m-HfO$_{2}$, W at the Hf position complexed with an interstitial H atom, charge 0, spin 1/2, about C1 symmetry, nucleus: W with 1 H at 1.64 Å and 7 O at 2.01 to 2.23 Å, part of the defect and with the most spin by DD-PBE0 on HSE06 geometries → spin density integrated over the atom's Voronoi cell 0.777 electrons
reaction Al(hfac)I2* → Al(hfac)I* + I* on Al/Cu-terminated η2-CuAl(001) (axes b < c < a), hfac: hexafluoroacetylacetonate by harmonic transition-state theory on optB88-vdW//rev-vdW-DF2 (remark: the same calculation in rev-vdW-DF2 missed its lab check on barriers) → log10 of the forward rate constant in s⁻¹ at 200 °C 12.0, log10 of the forward rate constant in s⁻¹ at 300 °C 12.1, log10 of the forward rate constant in s⁻¹ at 400 °C 12.1, log₁₀(k_−1/s⁻¹), reverse step, per site with θ = 1 for each reacting adsorbate, T = 300 °C 4.5, log10 of the probability of reaction per surface impingement from the gas at 300 °C 0.0
zircon (ZrSiO$_{4}$), P at the Si position, charge -2, spin 1/2, about C1 symmetry, nucleus: Si with 4 O at 1.66 to 1.74 Å and 1 P at 2.45 Å, 2.45 Å from the atom with the most spin by DD-PBE0 on HSE06 geometries (remark: this charge is never the stable one) → spin density integrated over the atom's Voronoi cell 0.037 electrons
α-cristobalite SiO2(101) with 4.9 single silanols per nm², band of the bend of CH bonded to two C and Ru (mixed with the C-C stretch of CH bonded to two C and Ru; the 4th highest in wavenumber of 5 such; one mode per cell) at the reacting site before the step O-Ru(C5H5)* + H2O → O-Ru(OH)* + CpH (earlier: RuCp2 binds at O-H and loses Cp as CpH), 1.6 nm² cell by DFT-PBEsol (remark: not checked against measurements) → absolute IR intensity A per cell (E-field perpendicular to the surface) 0.6 km/mol
otherwise clean Ge(001)-2×1, strained by +1.5% in its plane, reaction PH2* → PH* + H* (decomposition of an adsorbed fragment; the group's H moves to a surface Ge atom that is two bonds from its site, and its P atom bonds to a surface Ge atom that is two bonds from its site) at the two atoms of one dimer (Ge-PH2 and Ge-H), 2.64 nm² cell by r²SCAN+rVV10 (remark: a state with two lone dangling bonds may have a lower, spin-polarized form) → H–Ge distance for the bond formed in the reaction, in the product 1.54 angstrom, P–Ge distance for the bond formed in the reaction, in the product 2.43 angstrom
the gas-phase dissociative ionization e⁻ + LaEt2(NH2) → LaEt(NH2) + C2H5⁺ + 2 e⁻ by ωB97M-V//ωB97X-D3(BJ) (remark: not checked against measurements) → minimum energy thermochemically required for the reaction at 0 K 10.65 eV
Si in Fd-3m, interstitial Be at the Lomer edge dislocation, Burgers vector 1/2⟨110⟩, line along ⟨110⟩, glide plane (001), core structure: 5/7 ring, one defect per 15.4 Å of line by DFT-r2SCAN (remark: the crystal between the cell's cores is strongly sheared) → nearest-neighbor distance of Be in bulk, q = +1 2.29 angstrom, Löwdin charge of Be in the bulk, charge state +1 1.52 e, Hirshfeld μ(Be), bulk site, charge state +1 0.21 μ_B
organosilicate glass (SiCOH) with one methyl group to three Si (modelled as Si30C10O55H30), reaction Si-O + H2S → Si-SH + H-O of one molecule with one Si-O bond, at one 1.6 Å bond picked as typical, with the attacked Si bonded to 4 O, and the leaving O to 2 Si at an angle of 145° to the bond, with the molecule beside it, before it reacts by r²SCAN+rVV10 (remark: the glass is a bond-switching model) → atoms-in-molecules (AIM) charge on the Si undergoing attack 3.27 e, partial charge (Bader) on the leaving O -1.63 e, Bader charge of the molecule-derived S 0.08 e, QTAIM charge of the transferred H atom -0.03 e
adsorbate-free Ta(110) surface, ordered monolayer of the phosphonic acid C6H7O3P (R-PO(OH)2 → RPO3* + H2, R = phenyl), 3.72 molecules per nm², 2 per cell by BEEF-vdW on rev-vdW-DF2 geometries (remark: not checked against measurements) → ΔE$_{rxn}$ per molecule (vs uncoated surface + gas, negative if favourable) -3.96 eV, work function of the unfunctionalized surface 5.01 eV
GaN (P63mc) with Mn on 2.78% of the Ga sites (1.2×10²¹ cm⁻³), periodic array of neutral dopants, at the undoped r2SCAN lattice, site symmetry 3m, no spin-orbit coupling by HSE06 on r²SCAN geometries (remark: not checked against measurements) → calculated average energy above E$_{V}$ of the second-lowest majority-spin defect band in the gap 1.10 eV, calculated lowest energy of the second-lowest majority-spin impurity band in the forbidden gap, measured from the valence-band maximum 0.96 eV, calculated E$_{max}$ of the second-lowest majority-spin gap-state band above the VB edge 1.52 eV, electron occupancy of the next-to-lowest majority-spin impurity band in the gap 75 %, share on Mn of the second-lowest majority-spin impurity band in the gap 51 %, 2nd-lowest majority-spin in-gap IB weight on Mn's neighbors 30 %
alpha-Al$_{2}$O$_{3}$ in R$\bar{3}$c, interstitial Au atom, charge 0, spin 1/2, about C1 symmetry, nucleus: Al with 5 O at 1.77 to 2.10 Å, 2.41 Å from the atom with the most spin by DFT-HSE06 (remark: this charge is never the stable one; the isotropic part lacks core polarization) → a$_{iso}$(²⁷Al) 89.2 MHz, ²⁷Al anisotropic hyperfine constant b (A∥ = a + 2b) 5.38 MHz
(0001) surface of β-Si$_{3}$N$_{4}$ bearing 6.0 NH$_{2}$ and 6.0 NH per square nanometer, band of the scissor of NH2 bonded to two Si (one mode per cell) at the reacting site after the step N-H* + MoF6 → N-MoF5* + HF, 1.5 nm² cell by DFT-PBEsol (remark: not checked against measurements; other bonds also changed, which the equation doesn't show; the product may have lower forms; rough, from few k-points) → IR intensity per cell summed over both in-plane directions 100 km/mol
HF attack on a Hf(OH)$_{3}$-OHf(OH)$_{3}$ cluster representing HfO$_{2}$ with Hf–O bond rupture in aqueous medium, 2 further explicit waters, etchant at 1 mol/L, a path on which the metal first binds the new group by ωB97M-V/SMD//B3LYP-D4 (remark: this method missed its lab check; the metal has fewer neighbors than in many solids, so may react far more easily than its film; the metal may hold too few waters; ωB97M-V's barriers on metals are below measured ones; forms with a further bridge, which can be much lower, were left out) → electronic part (gas phase) of the Gibbs activation barrier at 25 °C 82.6 kJ/mol, continuum solvation component of the Gibbs free energy barrier at 25 °C -22.1 kJ/mol, ΔZPE‡ at 25 °C -6.3 kJ/mol, thermal enthalpy contribution to the Gibbs free energy of activation at 25 °C -0.3 kJ/mol, entropic component of the activation free energy (−TΔS, 25 °C) -0.3 kJ/mol
WS$_{2}$, primary knock-on tungsten atom, 2H polytype, bonded to 6 S, 150-atom cell at 0 K, at r2SCAN+rVV10's lattice, kicked along [-1 0.5 0.5 0.29], 24° from pointing at a bonded neighbour, on a line that passes 1.0 Å from the S atom 2.2 Å ahead, one trajectory after a recoil of 20.6 eV by DFT-r2SCAN (remark: not checked against measurements) → excess potential energy ΔE$_{pot}$ over the pristine lattice at the trajectory's highest-energy snapshot 17.24 eV
Y-doped wurtzite Al$_{0.67}$Sc$_{0.33}$N with Y on 16.7% of cation sites, (0001) film at -3% biaxial strain, one quasi-random Al24Sc16Y8N48 cell, uniform polarization reversal through the layered hexagonal structure by DFT (LDA) (remark: the same calculation in r2SCAN+rVV10 missed its lab check; real films switch at far lower fields) → intrinsic switching field from the maximum slope of the energy path, forward 42.0 MV/cm, E$_{c}$,int from the path's maximum slope, backward direction 41.4 MV/cm
ordinary Ge–Ge bond carrying an added H atom near the GeO$_{2}$/Ge(001) interface, with the GeO$_{2}$ nitrided, 1.1 Å into the Ge from interface 2 by DFT-r2SCAN (remark: one site in one model; the passivant doesn't stay bonded at the defect; the defect moves or rebonds away from this site; not checked against measurements) → H binding energy at fixed charge state q = 0 (free-atom reference, positive = bound) 1.99 eV
In-Zn-O in the amorphous phase (In:Zn at. ratio 1:2), O atom (bonded to 2 In and 2 Zn; 2.89 Å from the defect) at an O vacancy (charge +2; the missing O was bonded to 4 Zn; nearest metals Zn at 2.0 Å, Zn at 2.1 Å, Zn at 2.3 Å, Zn at 2.5 Å and Zn at 3.5 Å) by DFT-r2SCAN (remark: not checked against measurements; a learned potential made the glass; includes a lasting rearrangement of the glass; without the cell's charged background, about 0.2 eV higher per unit of positive charge; with the core hole its sign may differ) → ΔE$_{B}$(O 1s, initial state) with respect to the pristine-film O average -0.06 eV, defect-induced initial-state shift in the O 1s binding energy of the same atom -0.10 eV
reaction Co(acac)3* + H* → Co(acac)2* + Hacac* on Co/Si-terminated CoSi2(110), Hacac: acetylacetone (enol), acac: acetylacetonate by r²SCAN+rVV10//rev-vdW-DF2 (remark: this method puts whole depositions too far uphill) → energy change of the surface reaction, each species adsorbed on its own -1.49 eV
OH on the (111) face of rhodium precovered by N,N′-dimethylacetamidinate at 2.5 per nm², 1.57 nm² cell, Me-amd: N,N'-dimethylacetamidinate by RPBE//rev-vdW-DF2 (remark: the same calculation in rev-vdW-DF2 missed its lab check on clean surfaces) → formation energy (reference species: H$_{2}$O(g), H$_{2}$(g)) 0.51 eV
GaN, Cd at the Ga position complexed with Si at the Ga position, in its lowest form at each charge by DFT-r2SCAN (remark: not checked against measurements) → minimum principal component of the elastic dipole tensor for q = 0 (positive = expansive) 2.6 eV, P$_{2}$ (q = 0), elastic dipole tensor eigenvalue with P$_{1}$ ≤ P$_{2}$ ≤ P$_{3}$ (positive for expansion) 3.0 eV, largest principal value of the elastic dipole tensor in charge state 0 (positive for lattice expansion) 5.1 eV
ferroelectric LiTaO$_{3}$, Sc at the Li position by DFT-r2SCAN → number of unpaired spins in charge state +2 0.0, number of unpaired spins in charge state +1 1
clean (010) face of orthorhombic NiSi (Pnma, shortest axis b), surface Si atom (bonded to 6 Ni, and to Hf of the adsorbate; 1.4 Å below the adsorbate-free surface's top heavy atom) beside reacted HfI4 (split into HfI2 (on Ni and Si), I (on Ni) and I (on Si)), coverage 0.89 per nm² by r²SCAN on r²SCAN+rVV10 geometries (remark: the thin slab distorts; the surface is metastable, as it has a lower form; other products may be lower) → Q$_{Bader}$ of Si (ground state) 0.33 e, Bader charge on Si in the core-hole state, including the charge of the hole -0.45 e
SiH$_{3}$(NiPr$_{2}$) on hydroxylated wurtzite ZnO(0001) (5.6 bridging OH/nm²), coverage 0.92 per nm², intact by HSE06-D3//r²SCAN+rVV10 (remark: not checked against measurements; the slab has an unscreened polarization field; at best metastable, as a reacted form is lower in r2SCAN+rVV10; a bond of the surface opens) → adsorption energy, defined as E(adsorbate/surface) − E(surface) − E(free adsorbate) -1.65 eV
one Ti atom adsorbed on (2×1)-O/Mo(110) with 1/2 ML O at 3-fold hollow sites, including any reaction with the surface by r²SCAN+rVV10 (remark: this method missed its lab check; it reacts with the surface, and a lower structure may well be missing) → −E$_{ads}$, relative to the free atom (positive for stable adsorption) 5.05 eV
Ga-Zn-O in the amorphous phase (Ga:Zn at. ratio 2:1), O atom (bonded to 2 Ga and 2 Zn; to 1 Ga and 2 Zn without the defect; 2.75 Å from the defect) at interstitial H (charge -1; as H on metal; nearest metals Ga at 1.6 Å, Zn at 1.8 Å, Ga at 3.0 Å, Ga at 3.1 Å and Ga at 3.2 Å) by LAK on r²SCAN geometries (remark: such values missed their lab check; a learned potential made the glass; usually not the lowest form at this charge; includes a lasting rearrangement of the glass; the sign means little, as η is near 1) → ¹⁷O QCC (C_Q) 2.16 MHz
GaAs, C at the As position complexed with S at the As position, charge 0, Cs symmetry, atom: the defect's S, with 4 Ga as neighbours by DFT-r2SCAN → Einstein frequency along the stiffest axis (all other atoms fixed) 245 cm⁻¹, single-atom vibrational frequency along the axis of intermediate stiffness with all other atoms frozen 240 cm⁻¹, ν̃_E (softest axis, all other atoms fixed) 198 cm⁻¹
3C-SiC in F-43m, interstitial Fe, in the lowest form on its migration path by DFT-HSE06 (remark: not checked against measurements) → diagonal component of the isotropic elastic dipole tensor, P$_{11}$ = P$_{22}$ = P$_{33}$ (charge state +2, E$_{F}$ at VBM, positive for lattice expansion) 8.4 eV
TiSi$_{2}$ in Fddd, interstitial Be atom by optB86b-vdW on r²SCAN geometries (remark: not checked against measurements) → solution energy of Be relative to bulk Be 0.89 eV
HfSiO4 in I41/amd, Ti on Hf's site, charge -2, spin 1, about Cs symmetry, nucleus: Hf with 8 O at 2.06 to 2.36 Å, 3.51 Å from the atom with the most spin by DFT-HSE06 (remark: hardly checked against measurements for such a metal; the isotropic part lacks core polarization) → ¹⁷⁷Hf A-tensor eigenvalue of smallest magnitude 4.50 MHz, intermediate-magnitude principal value of the ¹⁷⁷Hf hyperfine tensor 4.76 MHz, ¹⁷⁷Hf A-tensor eigenvalue of largest magnitude 4.98 MHz
antiferrodistortive SrTiO$_{3}$, Os at the Ti position, net spin 0 μB at charge +4 and 1 μB at charge +3 by DFT-r2SCAN (remark: the carrier changes its orbital on the way; depends on the cell's size; may include a distortion of the host itself; from an extrapolated curve; such barriers missed their lab check, and real ones can be far lower) → classical electron-capture energy barrier from the crossing of the configuration-coordinate curves, initial charge +4 0.57 eV
clean InAs(001)-β2(2×4), reaction Ga(CH3)3(g) → Ga(CH3)2* + CH3* (dissociative adsorption; Ga(CH3)2 goes to the As atom and CH3 to the In atom) at a threefold atom at the trench's edge and the dimer atom that it bears (bare In and bare As), 2.96 nm² cell by transition-state theory on r²SCAN+rVV10 (remark: this method missed its lab check on barriers) → lg(r/s⁻¹) per free surface site, gas → TS, 1 Torr, 550 °C 4.1, lg(r/s⁻¹) per free surface site, gas → TS, 1 Torr, 700 °C 3.5
In-Ga-Zn oxide (amorphous, 10:1:1 metal atomic ratio), O atom (bonded to 4 In; 3.08 Å from the defect) at interstitial H (charge -1; as H on metal; nearest metals In at 1.8 Å, In at 2.6 Å, In at 2.9 Å, In at 3.0 Å and In at 3.1 Å) by DFT-r2SCAN (remark: such values missed their lab check; a learned potential made the glass; the structure isn't a minimum in HSE06; usually not the lowest form at this charge) → ¹⁷O QCC (C_Q) -2.64 MHz, quadrupolar asymmetry 0.51